compound  symmetry  case  method  result
TaNbAu8Ag2  No. 123  uniaxial ε_[001] = +1.5%, ε⊥ = 0  r²SCAN  average nearest-neighbour interatomic distance 2.898 Å; shortest bond length from Ta to its first coordination sphere 2.874 Å; maximum first-shell Ta–neighbour separation r_max 2.916 Å
CaAuAs  No. 187  uniaxial ε_[1-100] = +2.4%, ε⊥ = 0  r²SCAN  average nearest-neighbour interatomic distance 2.784 Å; shortest bond length from Au to its first coordination sphere 2.545 Å; maximum first-shell Au–neighbour separation r_max 2.551 Å
Cu8Pb  No. 139  lattice fixed to that of Cu8Ge  r²SCAN  average nearest-neighbour interatomic distance 2.426 Å; ⟨d⟩ from the Pb site to its 12 NNs 2.639 Å
Ti5Nb4Al  P4/mmm  on the lattice of Ti5W4Al  r²SCAN  average nearest-neighbour interatomic distance 2.736 Å; ⟨d⟩ from the Nb site to its 14 NNs 2.935 Å
NaCdSi  No. 129  lattice fixed to that of NaAlSi  r²SCAN  average nearest-neighbour interatomic distance 2.773 Å; ⟨d⟩ from the Cd site to its 4 NNs 2.709 Å
D022 niobium trialuminide  -  strained +1.5% in shear between [100] and [001]  r²SCAN  average nearest-neighbour interatomic distance 2.709 Å; shortest bond length from Al to its first coordination sphere 2.708 Å; maximum first-shell Al–neighbour separation r_max 2.900 Å
Ta2CrGe3C6  No. 156  lattice fixed to that of Ta2TiGe3C6  r²SCAN  average nearest-neighbour interatomic distance 2.018 Å; ⟨d⟩ from the Cr site to its 4 NNs 2.006 Å
AgNiI4  C2  +3% shear strain between [010] and [100]  GGA-PBEsol  average nearest-neighbour interatomic distance 2.510 Å; shortest bond length from Ni to its first coordination sphere 2.459 Å; maximum first-shell Ni–neighbour separation r_max 2.474 Å